First-principles data

the Bethe-Salpeter equation (on r2SCAN's bands) run on α-quartz GeO₂ finished: Eb^BSE (lowest singlet exciton) = 0.707 eV, ΔEST = 269.4 meV, oscillator strength f of the lowest-energy bright exciton, maximized over light polarization = 0.4 per nm³, total oscillator strength of the lowest bright exciton = 0.24 per nm³, splitting between the lowest singlet and the first non-dark singlet = 0.000 meV, splitting between the lowest singlet and the lowest bright exciton = 0.000 meV